Simulation summary

According to r²SCAN+rVV10, the etch step (*O)2SiCl2 + Cl2(g) → (*O)SiCl3 + *OCl (Cl2 breaking the Si-O back bond; once the site has reacted with 1 HCl) on chlorine-covered α-cristobalite SiO2(101) at 4.9 Cl atoms/nm² (1.63 nm² cell) has a length of the new Si-Cl bond in the product of 2.01 Å and a length of the new O-Cl bond in the product of 1.69 Å.